We ran r²SCAN+rVV10 on the reaction W-O + H2O → W-OH + H-O of one molecule with one W-O bond in amorphous WO3 (at one 1.76 Å bond picked for a low transition state, with the attacked W bonded to 5 O, and the leaving O to 2 W at an angle of 126° to the bond, in the product) (remark: a learned potential made the glass; other bonds change too; its cells are open ones, with large voids) and found that its distance between the attacked W and the leaving O is 2.28 Å, its distance from the molecule-derived O to the attacked W site is 1.88 Å, its distance between the O of the molecule and the transferred H is 2.31 Å and its distance of the transferred hydrogen atom from the leaving oxygen atom is 0.97 Å.